Calculated properties

[r²SCAN] Ni2Co3 in P4/mmm: nearest neighbours (Co–Co) = 2.45 Å, nearest neighbours (Ni–Ni) = 2.45 Å
[r²SCAN] Sc6CBi2 in Fm-3m: nearest neighbours (Sc–C) = 2.27 Å, nearest neighbours (Sc–Bi) = 3.23 Å
[r²SCAN+rVV10] DySmNBrCl2 in C2/m: nearest neighbours (Dy–N) = 2.23 Å, nearest neighbours (Sm–N) = 2.35 Å, nearest neighbours (Dy–Cl) = 2.73 Å, nearest neighbours (Sm–Br) = 2.98 Å
[r²SCAN] Pt4La3Ge2Si2 in Immm: nearest neighbours (Pt–Si) = 2.39 Å, nearest neighbours (Pt–Ge) = 2.51 Å, nearest neighbours (La–Ge) = 3.21 Å
[r²SCAN] UTlO3F in P2_1/m: nearest neighbours (U–O) = 1.85 Å, nearest neighbours (U–F) = 2.43 Å, nearest neighbours (Tl–O) = 2.82 Å
[r²SCAN+rVV10] CeLi3Te3 in R-3: nearest neighbours (Li–Te) = 2.78 Å, nearest neighbours (Ce–Te) = 3.18 Å
[r²SCAN] Mg3BeAl8O16 in P63mc: nearest neighbours (Be–O) = 1.56 Å, nearest neighbours (Al–O) = 1.87 Å, nearest neighbours (Mg–O) = 1.90 Å
[r²SCAN] HgRhLa in Cmcm: nearest neighbours (Rh–Hg) = 2.77 Å, nearest neighbours (La–Rh) = 2.92 Å
[r²SCAN] Al2Ni4NbSc in P4/mmm: nearest neighbours (Nb–Ni) = 2.54 Å, nearest neighbours (Ni–Al) = 2.54 Å, nearest neighbours (Sc–Ni) = 2.65 Å
[r²SCAN+rVV10] W3Te4S2 in P3m1: nearest neighbours (W–S) = 2.46 Å, nearest neighbours (W–Te) = 2.70 Å
[r²SCAN] AlMgSc in P6_3/mmc: nearest neighbours (Sc–Al) = 2.80 Å, nearest neighbours (Mg–Mg) = 2.95 Å
[r²SCAN+rVV10] YSbOSe2 in P4/nmm: nearest neighbours (Y–O) = 2.26 Å, nearest neighbours (Sb–Se) = 2.55 Å
[r²SCAN+rVV10] Ba2SiSe3S in P2_1/m: nearest neighbours (Si–S) = 2.13 Å, nearest neighbours (Si–Se) = 2.26 Å, nearest neighbours (Ba–Se) = 3.18 Å
[r²SCAN+U] UCs2SCl5 in I4mm: nearest neighbours (U–S) = 2.39 Å, nearest neighbours (U–Cl) = 2.60 Å, nearest neighbours (Cs–Cl) = 3.76 Å
[r²SCAN] La2PH2I in P-3m1: nearest neighbours (La–H) = 2.42 Å, nearest neighbours (La–P) = 2.99 Å, nearest neighbours (H–I) = 3.30 Å
[r²SCAN] AlPd2La in R-3m: nearest neighbours (Pd–Al) = 2.61 Å, nearest neighbours (La–Pd) = 3.12 Å